Calculated properties

Compound  Case  Theory  Result
brucite (H₂MgO₂)  ultrathin sheet, N = 4 layers  r²SCAN+rVV10  thickness t measured between outermost atomic centres 17.82 angstrom; avg. interlayer spacing 4.614 angstrom
GaS  neutral missing sulfur atom (VS) in a sheet, supercell size: 36 atoms  PBE  thickness t measured between outermost atomic centres 4.866 angstrom; mean radial displacement of the defect's first coordination shell (positive outward) -0.218 angstrom; largest host-atom relaxation distance 0.260 angstrom
NbSe₂  neutral missing niobium atom (VNb) in a sheet, supercell size: 36 atoms  PBEsol  thickness t measured between outermost atomic centres 3.453 angstrom; mean radial displacement of the defect's first coordination shell (positive outward) 0.030 angstrom; largest host-atom relaxation distance 0.106 angstrom
Sn₂PtS₃Se₃  neutral sulfur-on-tin antisite (SSn) (next to 3 S and 3 Se) in a sheet, supercell size: 27 atoms  PBE  thickness t measured between outermost atomic centres 3.212 angstrom; mean radial displacement of the defect's first coordination shell (positive outward) -0.087 angstrom; largest host-atom relaxation distance 0.180 angstrom